Formula  Symmetry  Case  Method  Remark  Result  experiment
monoclinic ordered In0.5Al0.5Se  No. 8  neutral Al on the In site (AlIn) (site 1 of 3), vs. pure elements, 36 atoms/cell  PBE+D3  doubtful: it includes the strain energy of another functional's geometry  E_f -0.47 eV  -
HfTiO4  P-421m  (100) surface, 7.0 Å film  LDA  -  average nearest-neighbor distance 1.887 angstrom; film thickness (nucleus to nucleus) 6.607 angstrom; minimum nearest-neighbour distance 1.795 angstrom  -
4H hexagonal silver(0001) surface  -  16.4-Å-thick slab  r2SCAN  -  average DOS within approximately ±0.2 eV of the Fermi level 0.279 states/eV per atom  -
hexagonal Ga3NO3  No. 176  -  SevenNet-0 (machine-learned potential)  -  formation energy from the elements -1.43 eV/atom  -
orthorhombic ordered Hf0.25Ti0.75O2  No. 65  -  PBE  -  calculated maximum gap around the Fermi energy 1.898 eV; calculated ε(lowest unoccupied) − ε(highest occupied) 1.898 eV  -
monoclinic NbTa2C3(100) surface  No. 12  20.0-Å-thick slab  PBEsol  -  γ_surf 1.79 J m-2  -
famatinite (Cu3SbS4)  -  Si at the Sb position (SiSb), 1 of 4 replaced  PET-MAD-S 1.6 (machine-learned potential)  -  ΔE_sub -1.82 eV  -
HfWO4  P21  (100) surface, 9.8 Å film  PBEsol  -  electron affinity (EA) 4.27 eV  -
W (tungsten)  -  (110) surface plane, 11.2-Å-thick slab  r2SCAN  -  work function Φ 4.83 eV  work function = 5.24 eV (single crystal, (110) face, 300 K, photoemission)
hexagonal Ni2SbTe2  No. 194  neutral H in an interstitial position (H_i), vs. pure elements, 30 atoms/cell  SevenNet-0 (machine-learned potential)  doubtful: it includes the strain energy of another functional's geometry  E_f 0.87 eV  -
chalcopyrite silver gallium selenide(110) surface  -  8.4-Å-thick slab  HSE06@PBE  -  calculated minimum direct band gap 2.368 eV  bulk AgGaSe2 (I-42d): band gap = 1.83 eV
Bi2Te2Se  -  neutral Bi on the Te site (BiTe) in a sheet, supercell of 35 atoms at an in-plane biaxial strain of -1%  HSE06  doubtful  cell spin magnetic moment 1 Bohr magnetons; largest local spin magnetic moment μ_spin 0.286 Bohr magnetons  -